DFT results

Compound  Space group  System  Theory  Result
SrAg₂GaSn  I4mm  Zn substituting for Ag (Zn(Ag)), on 1 of 10 sublattice sites  PBEsol  DOS near EF (about ±0.4 eV) 0.410 states/eV per atom
NaAg₂PS₄  I4̄2m  As substituting for P (As(P)), on 1 of 4 sublattice sites  PBEsol  calculated largest spacing between adjacent energy levels near the Fermi level 1.100 eV; calculated electronic gap between occupied and empty levels 1.100 eV